MnNb2O6 in C2/m
functional: r2SCAN50
total magnetic moment per atom: 0.56 μ_B/atom

trilayer nickelate La4Ni3O8
functional: MGGAC
total magnetic moment per atom: 0.14 μ_B/atom

NiC2N2S2 in No. 2
functional: rVV10+SOC
total magnetic moment per atom: 0.00 μ_B/atom

Cr2Pt4NiPd in No. 139
functional: HSE06 hybrid DFT
total magnetic moment per atom: 1.08 μ_B/atom